GGA-PBEsol predicts that WMoRuCo [Pmmm] (in the NbMoRuCo lattice) has a mean distance to the nearest neighbour of 2.667 Å and a mean distance from the W site to its 12 nearest neighbours of 2.704 Å. GGA-PBE predicts that FeTeSe [Pmn21] (+2% biaxial (001) strain at constant perpendicular cell length) has a mean distance to the nearest neighbour of 2.469 Å, a shortest distance from Se to its first shell of neighbours of 2.440 Å and a longest distance from Se to its first shell of neighbours of 2.806 Å. GGA-PBE gives HfV2O6 [P-3m1] a mean distance to the nearest neighbour of 2.047 Å, a lattice constant a of 3.465 Å, a lattice constant c of 8.425 Å and a mean distance from the V site to its 8 nearest neighbours of 2.085 Å. GGA-PBE gives ordered GaP0.5Sb0.5 [R3m] (in the Ga2PAs lattice) a mean distance to the nearest neighbour of 2.370 Å and a mean distance from the Sb site to its 4 nearest neighbours of 2.523 Å. PBE+D3(BJ) predicts that InAlO3 [R3m] (in the GaAlO3 lattice) has a mean distance to the nearest neighbour of 1.935 Å and a mean distance from the In site to its 4 nearest neighbours of 1.992 Å. GGA-PBEsol predicts that FeSi-type chromium monosilicide (+3% biaxial (001) strain at constant perpendicular cell length) has a mean distance to the nearest neighbour of 2.330 Å, a shortest distance from Cr to its first shell of neighbours of 2.330 Å and a longest distance from Cr to its first shell of neighbours of 2.877 Å. GGA-PBEsol predicts that V2HfCN2 [I4/mmm] (on the lattice of Zr2HfCN2) has a mean distance to the nearest neighbour of 2.108 Å and a mean distance from the V site to its 6 nearest neighbours of 2.270 Å. r²SCAN gives WMoIrPt [Pmm2] (+2% uniaxial strain along [001], other dimensions held) a mean distance to the nearest neighbour of 2.747 Å, a shortest distance from Mo to its first shell of neighbours of 2.741 Å and a longest distance from Mo to its first shell of neighbours of 2.851 Å. GGA-PBE gives GeCO4 [C2] (in the SiCO4 lattice) a mean distance to the nearest neighbour of 1.476 Å and a mean distance from the Ge site to its 4 nearest neighbours of 1.767 Å. GGA-PBEsol predicts that W2MoO9 [Cmmm] (-2.25% axial strain along [010] at fixed cross-section) has a mean distance to the nearest neighbour of 1.888 Å, a shortest distance from W to its first shell of neighbours of 1.882 Å and a longest distance from W to its first shell of neighbours of 1.908 Å. GGA-PBEsol gives Sr2RuSnO6 [C2/m] (+4.5% shear deformation between [010] and [001]) a mean distance to the nearest neighbour of 2.094 Å, a shortest distance from Sn to its first shell of neighbours of 2.036 Å and a longest distance from Sn to its first shell of neighbours of 2.099 Å. GGA-PBEsol predicts that VFe2Be [Fm-3m] (on the lattice of VFe2Al) has a mean distance to the nearest neighbour of 2.442 Å and a mean distance from the Be site to its 8 nearest neighbours of 2.442 Å. r²SCAN predicts that LaYH6O6 [P-6] (+2.4% biaxial (0001) strain at constant perpendicular cell length) has a mean distance to the nearest neighbour of 1.187 Å, a shortest distance from La to its first shell of neighbours of 2.559 Å and a longest distance from La to its first shell of neighbours of 2.601 Å. LDA predicts that CaZn2Sb2 [P-3m1] (+3% biaxial (0001) strain at constant perpendicular cell length) has a mean distance to the nearest neighbour of 2.802 Å, a shortest distance from Zn to its first shell of neighbours of 2.703 Å and a longest distance from Zn to its first shell of neighbours of 2.756 Å. GGA-PBE gives CdZn2Ga2O6 [R3m] (on the lattice of CdZn2In2O6) a mean distance to the nearest neighbour of 2.080 Å and a mean distance from the Ga site to its first shell of neighbours of 2.134 Å. GGA-PBEsol predicts that an atomically thin sheet of PbS (lead sulfide) has a mean distance to the nearest neighbour of 2.659 Å, a height between the outermost atoms of 2.802 Å, a lattice constant a of 4.165 Å and a mean distance from the S site to its 5 nearest neighbours of 2.891 Å. LDA gives quartz-type gallium phosphate (+3.6% biaxial (0001) strain at constant perpendicular cell length) a mean distance to the nearest neighbour of 1.582 Å, a shortest distance from Ga to its first shell of neighbours of 1.810 Å and a longest distance from Ga to its first shell of neighbours of 1.818 Å. GGA-PBEsol predicts that Ti2Ta2Ru5Ni [P4mm] (-3.6% axial strain along [100] at fixed cross-section) has a mean distance to the nearest neighbour of 2.586 Å, a shortest distance from Ni to its first shell of neighbours of 2.509 Å and a longest distance from Ni to its first shell of neighbours of 3.105 Å. GGA-PBEsol gives BiF3 (bismuth trifluoride) [Pnma] (+2% biaxial (001) strain at constant perpendicular cell length) a mean distance to the nearest neighbour of 2.327 Å, a shortest distance from Bi to its first shell of neighbours of 2.316 Å and a longest distance from Bi to its first shell of neighbours of 2.647 Å. GGA-PBEsol predicts that HgGaAlO4 [R3m] (+1.5% shear deformation between [11-20] and [0001]) (remark: doubtful: the cells may differ in a second way, such as a distortion that only some of them made, so their differences needn't come from the stated change) has a mean distance to the nearest neighbour of 1.953 Å, a shortest distance from Al to its first shell of neighbours of 1.969 Å and a longest distance from Al to its first shell of neighbours of 2.079 Å. GGA-PBEsol predicts that an atomically thin sheet of YCl (yttrium monochloride) (-1.2% in-plane biaxial strain) has a mean distance to the nearest neighbour of 2.736 Å, a height between the outermost atoms of 6.370 Å, a shortest distance from Cl to its first shell of neighbours of 2.736 Å and a longest distance from Cl to its first shell of neighbours of 2.736 Å. GGA-PBE gives Ta2ZnSn [Pmmm] (+1.6% biaxial (001) strain at constant perpendicular cell length) a mean distance to the nearest neighbour of 2.836 Å, a shortest distance from Ta to its first shell of neighbours of 2.789 Å and a longest distance from Ta to its first shell of neighbours of 3.040 Å. GGA-PBE predicts that ordered Zr0.5Hf0.5N [Pmmn] (in the ZrTiN2 lattice) has a mean distance to the nearest neighbour of 2.196 Å and a mean distance from the Hf site to its 6 nearest neighbours of 2.202 Å. GGA-PBEsol gives an atomically thin sheet of PbSnI6 (+2.4% in-plane biaxial strain) a mean distance to the nearest neighbour of 2.916 Å, a height between the outermost atoms of 3.391 Å, a shortest distance from Sn to its first shell of neighbours of 2.873 Å and a longest distance from Sn to its first shell of neighbours of 2.879 Å.